Calculated properties

When Ba8Pt3Cu (R-3m) is calculated with r2SCAN+rVV10, the exfoliation energy is 31.5 meV Å⁻², the E_exfol/atom is 190 meV/atom, the interlayer binding energy for an energetically more favourable stacking is 31.8 meV Å⁻², the N(E_F) of the monolayer is 0.89 per eV per atom and the Φ_monolayer is 2.65 eV. When ZnCu2O4(100) (#227) (terminated by a half layer of Zn, with 2 O beneath, from the bulk band edges) is calculated with r2SCAN, the electron affinity (EA) is 5.8 eV. When zirconium replacing lutetium (Zr_Lu) in orthorhombic LuLaO3 (growth conditions most conducive to defect formation) is calculated with r2SCAN with HSE06 band edges (remark: further charges may be stable), the formation energy ΔE_f with the Fermi level at the center of the bandgap is -1.15 eV. When iron replacing hafnium (Fe_Hf) in Hf2ON2 (#1) (1a position with (x, y, z) = (0.04, 0.25, 0.78)) is calculated with HSE06, the (0/-) acceptor level above the valence band is 0.62 eV, the (0/-) acceptor level below the conduction band is 2.54 eV, the (-/2-) double acceptor level above the valence band is 1.77 eV and the (-/2-) double acceptor level below the conduction band is 1.39 eV. We ran r2SCAN+U on MnBaP2O7(011) (#14) (Ba-terminated, with O, Mn and O beneath) and found that its magnetic moment within the atomic spheres of the uppermost Mn atoms is 3.96 Bohr magnetons. When a selenium-on-aluminum antisite (Se_Al) in AlAuSe2 (#72) is calculated with r2SCAN+rVV10 with HSE06 band edges (remark: further charges may be stable), the number of singly occupied orbitals in the 0 charge state is 1, the number of singly occupied orbitals in the -1 charge state is 0.00 and the number of singly occupied orbitals in the -3 charge state is 0.00. We ran r2SCAN+rVV10 with HSE06 band edges on germanium replacing antimony (Ge_Sb) in RbSb2 (#12) (4i, frac. coords. 0.1 0 0.61, growth conditions minimizing the defect's E_form) and found that its defect formation energy at the valence band maximum (q = 0) is 0.58 eV and its defect formation energy at the valence band maximum (q = -1) is 0.71 eV. We ran r2SCAN on K3Nb3O12B2(10-11) (#189) (terminated by a half layer of NbO, with K beneath, from the bulk band edges) and found that its IP is 5.7 eV. We ran DD-RSH-CAM on lanthanum replacing mercury (La_Hg) in Hg3Rb2S4 (#72) (8g site at (0, 0.34, 0.25)) and found that its (2+/+) double donor level above the valence band is 0.32 eV and its (2+/+) double donor level below the conduction band is 3.07 eV. We ran r2SCAN+rVV10 on Bi3SnS6 (P21/m) and found that its exfoliation energy is 44.5 meV Å⁻², its E_exfol/atom is 103 meV/atom, its exfoliation energy without layer relaxation is 78.1 meV Å⁻², its N(E_F) of the monolayer is 0.25 per eV per atom and its monolayer band overlap is 0.51 eV. We ran HSE06 on a randomly mixed alloy of Mg0.9Zn0.1SiAs2 (#122) and found that its calculated bandgap is 1.8 eV. When a vacancy–phosphorus defect pair (V_N–P_N) in hexagonal GaN is calculated with HSE06, the metastable (3+/2+) triple donor level above the valence band is 0.47 eV, the metastable (3+/2+) triple donor level below the conduction band is 2.73 eV, the metastable (2+/+) double donor level above the valence band is 0.38 eV and the metastable (2+/+) double donor level below the conduction band is 2.82 eV.